Calculated properties

| formula | case | method | remark | segregation energy relative to a substitutional site in bulk Ru (negative = favorable segregation) [eV] |
|---|---|---|---|---|
| nickel at the (112̄1)[11̄00] symmetric tilt grain boundary in hcp ruthenium | X_Ru substitutional at the GB, distance to GB plane 1.9 Å, one X atom per 0.84 nm² | DFT-r2SCAN | this method missed its lab check | -0.18 |